DFT results

RPBE predicts that Sb4 cluster adsorbed on clean TiN(100) (most stable structure located, not reacted with the substrate) (remark: the same calculation in r2SCAN+rVV10 missed its lab check) has a binding energy per atom against isolated adatoms (positive if bound) of 0.46 eV, an energy to detach one atom as an isolated adatom of 0.78 eV, a binding energy per atom against free atoms (positive if bound) of 2.32 eV and an energy to split into adsorbed clusters of 2 and 2 atoms of 1.61 eV.
HSE06+D3(BJ)//r2SCAN+rVV10 predicts that a 2-atom Co cluster adsorbed on Si(111) whose top Si atoms each carry one CH<sub>3</sub> (most stable structure located, not reacted with the substrate) (remark: the same calculation in r2SCAN+rVV10 missed its lab check; an atom lies within the surface; may include a change of the surface itself; a much lower form may have been missed; the flat form isn't level) has a binding energy per atom against isolated adatoms (positive if bound) of 0.34 eV and an energy to detach one atom as an isolated adatom of 0.68 eV.
HSE06+D3(BJ)//r2SCAN+rVV10 predicts that 6-atom titanium nucleus on α-cristobalite SiO<sub>2</sub>(101) bearing 4.9 single (non-geminal) silanols per nm² (most stable structure located, not reacted with the substrate) (remark: the same calculation in r2SCAN+rVV10 missed its lab check; may include a change of the surface itself; rests on an intact structure that is metastable against reacting with the surface) has a binding energy per atom against isolated adatoms (positive if bound) of 1.61 eV, a binding energy per atom against free atoms (positive if bound) of 2.62 eV and an energy to split into adsorbed clusters of 4 and 2 atoms of 2.54 eV.